According to r2SCAN+U, FeBaF5 [P21/c, monoclinic] (remark: without LO-TO splitting) has a highest zone-center phonon frequency of 567 cm-1.

According to r2SCAN+U, Fe2CuAgO4 [P-6m2, hexagonal] (remark: without LO-TO splitting) has a highest zone-center phonon frequency of 707 cm-1.

At the r2SCAN+U level, WHfCa2O6 [P21/c, monoclinic] (remark: without LO-TO splitting) shows a highest zone-center phonon frequency of 797 cm-1.

At the r2SCAN+rVV10 level, CoCs2Se2 [Ibam, orthorhombic] (remark: without LO-TO splitting) shows a highest zone-center phonon frequency of 232 cm-1.